Simulation summary

formula	system	theory	remark	core-hole screening contribution to the O 1s BE shift relative to the substrate signal [eV]
hydroxylated (0001) surface of wurtzite ZnO with 5.6 bridging OH groups per nm²	surface O atom (bonded to H and Zn, and to Hf of the adsorbate; donating an H bond to O; 0.5 Å above the adsorbate-free surface's top heavy atom; one of 2 alike) beside intact adsorbed HfCp(NMe2)3, surface concentration Γ = 0.92 nm⁻²	r2SCAN ΔSCF on r2SCAN+rVV10 geometries	its lab check passed, but had no case like this; the slab has an unscreened polarization field; partly dissociated, with a bond stretched by over 18%; a bond of the surface opens	0.87